Computed values

| Crystal | Symmetry | Case | Functional | Remark | Mass-weighted displacement ΔQ between the charge states (-2/-3) [amu^½ Å] | Largest displacement of an atom between the charge states (-2/-3) [Å] |
|---|---|---|---|---|---|---|
| InGaZnO4 | #10 | zinc-vacancy pair (Zn_Ga–V_Ga), cation-ordered structure, total magnetic moment 0 μB for q = -2 and 1 μB for q = -3, metastable configuration at q = -2 | DD-r²SCAN | one charge is never the lowest (negative U); may be a broken-symmetry spin state; the pair isn't bound at some charges | 4.52 | 0.32 |